First-principles data

formula  space group  case  theory  remark  result
Cd2SSe  Cm  Cm ordering, 56% unlike pairs  HSE06@PBE  -  calculated electronic band gap 1.63 eV
Bi2Sr2MgCu2O8  I4/mmm  -  PBE+D3  doubtful  density of states N(E) averaged over approximately EF ± 0.4 eV 0.162 states/eV per atom
ReMoSSe3  P3m1  -  HSE  -  magnetization M 0.17 μB/atom
Pt3Cd3Ga2  Pmm2  -  GGA-PBEsol  -  a-axis length 4.313 Å; lattice constant b 5.795 Å; c-axis lattice parameter 5.393 Å; density 13.08 g/cm³; average distance from each atom to its closest neighbor 2.729 Å